First-principles data

Task: estimate the r²SCAN result for hexagonal Nb3AuC2 [P6_3/mmc, hexagonal].
Answer: elastic constant (C11) 364 GPa, elastic constant (C12) 126 GPa, elastic constant (C13) 181 GPa, elastic constant (C33) 327 GPa and elastic constant (C44) 84.8 GPa

Task: estimate the r²SCAN result for orthorhombic Mg3Zn4Ga4 [Immm, orthorhombic].
Answer: elastic constant (C11) 62.0 GPa, elastic constant (C12) 50.6 GPa, elastic constant (C13) 38.5 GPa, elastic constant (C22) 120 GPa, elastic constant (C23) 52.0 GPa and elastic constant (C33) 146 GPa

Task: estimate the r²SCAN result for monoclinic Ni4Zn3Ga2 [C2/m, monoclinic].
Answer: elastic constant (C44) 69.1 GPa, elastic constant (C55) 52.4 GPa, elastic constant (C66) 99.0 GPa, elastic constant (C15) 42.6 GPa, elastic constant (C25) -28.6 GPa and elastic constant (C35) -13.1 GPa

Q: What does r²SCAN give for orthorhombic CuAu2Zn3 [Cmmm, orthorhombic]?
A: The elastic constant (C11) is 180 GPa, the elastic constant (C12) is 94.6 GPa, the elastic constant (C13) is 133 GPa, the elastic constant (C22) is 176 GPa, the elastic constant (C23) is 125 GPa and the elastic constant (C33) is 143 GPa.

Q: What does r²SCAN give for orthorhombic AgAlSeS [I2_12_12_1, orthorhombic]?
A: The elastic constant (C11) is 78.0 GPa, the elastic constant (C12) is 53.2 GPa, the elastic constant (C13) is 53.4 GPa, the elastic constant (C22) is 87.3 GPa, the elastic constant (C23) is 56.3 GPa and the elastic constant (C33) is 75.0 GPa.

Task: estimate the r2SCAN+rVV10 result for monoclinic C15H15FN2OS [Cc, monoclinic].
Answer: elastic constant (C44) 11.7 GPa, elastic constant (C55) 1.2 GPa, elastic constant (C66) 1.3 GPa, elastic constant (C15) 1.3 GPa, elastic constant (C25) -0.4 GPa and elastic constant (C35) -3.7 GPa

Task: estimate the r2SCAN+rVV10 result for monoclinic In3SnSe6 [P2_1/m, monoclinic] (remark: elastically unstable).
Answer: elastic constant (C46) -5.6 GPa

Q: What does r²SCAN give for rhombohedral Sr3Pd2 [R-3, rhombohedral]?
A: The elastic constant (C15) is -0.3 GPa.

Q: What does r2SCAN+rVV10 give for monoclinic NbSe2Br2 [C2/m, monoclinic]?
A: The elastic constant (C11) is 72.7 GPa, the elastic constant (C12) is 34.1 GPa, the elastic constant (C13) is 5.5 GPa, the elastic constant (C22) is 93.8 GPa, the elastic constant (C23) is 9.8 GPa and the elastic constant (C33) is 28.7 GPa.

Task: estimate the r²SCAN result for cubic Ti6AuGa [Pm-3, cubic].
Answer: elastic constant (C11) 244 GPa, elastic constant (C12) 74.2 GPa and elastic constant (C44) 68.1 GPa

Task: estimate the r²SCAN result for rhombohedral ScPd2Zn2 [R-3m, rhombohedral] (remark: elastically unstable).
Answer: elastic constant (C11) 184 GPa, elastic constant (C12) 116 GPa, elastic constant (C13) 65.9 GPa, elastic constant (C33) 241 GPa, elastic constant (C44) -13.6 GPa and elastic constant (C14) -22.2 GPa

Q: What does r²SCAN give for Y6MgAl5 [Cmmm]?
A: The elastic constant (C44) is 69.3 GPa, the elastic constant (C55) is 70.7 GPa and the elastic constant (C66) is 18.8 GPa.

Task: estimate the r²SCAN result for monoclinic mercury(II) tungstate (HgWO4) [C2/c, monoclinic].
Answer: elastic constant (C11) 262 GPa, elastic constant (C12) 89.6 GPa, elastic constant (C13) 76.4 GPa, elastic constant (C22) 86.2 GPa, elastic constant (C23) 33.4 GPa and elastic constant (C33) 126 GPa

Q: What does r2SCAN+rVV10 give for monoclinic FeTaTe3 [P2_1/m, monoclinic]?
A: The elastic constant (C11) is 37.4 GPa, the elastic constant (C12) is 10.5 GPa, the elastic constant (C13) is 16.6 GPa, the elastic constant (C22) is 85.0 GPa, the elastic constant (C23) is 16.9 GPa and the elastic constant (C33) is 87.8 GPa.

Task: estimate the r2SCAN+rVV10 result for (NH4)4P2O7 [C2/c].
Answer: elastic constant (C44) 7.5 GPa, elastic constant (C55) 10.3 GPa, elastic constant (C66) 11.3 GPa, elastic constant (C15) -0.8 GPa, elastic constant (C25) -0.9 GPa and elastic constant (C35) 3.8 GPa

Task: estimate the r²SCAN result for CuAl [Pmmn].
Answer: elastic constant (C11) 222 GPa, elastic constant (C12) 81.3 GPa, elastic constant (C13) 71.1 GPa, elastic constant (C22) 210 GPa, elastic constant (C23) 72.4 GPa and elastic constant (C33) 261 GPa